DFT results

Crystal; Space group; System; Method; Remark; Volume [A^3/atom]
W3MoSe8; P-6m2; -1.2% biaxial strain in the (0001) plane; GFN1-xTB (tight binding); doubtful: it relaxed to a cell whose proportions differ from the given one's by over 8%; 19